| Formula | Space group | Case | Method | Remark | Mean density of states in a window of roughly ±0.2 eV centred on EF [states/eV per atom] | Near-EF spin polarization [%] | max. atomic spin moment ms [μ_B] |
|---|---|---|---|---|---|---|---|
| PtCo2PdNi4 | Pmmm | -0.5% [100] uniaxial strain | r2SCAN meta-GGA | doubtful: the cells may be in different spin or electronic states, so their differences needn't come from the stated change | 0.996 | -73.66 | 2.079 |